ScMgAlO4 [#74]
functional: SevenNet-l3i5 (machine-learned potential)
formation enthalpy: -3.08 eV per atom